Simulation summary

We ran r²SCAN+rVV10 on a free-standing (110) slab of tetragonal (P42/nmc) ZrO2 with 8 cation layers (indexed on a 3.6 × 3.6 × 5.2 Å cell, with 2 H2O taken up on each face per 26 Å² cell) (remark: not checked against measurements; the bare film is only metastable; sensitive to the arrangement of H) and found that its ionisation potential shift relative to the clean slab (measured from the bulk valence band maximum, averaged over the two faces) is -2.05 eV.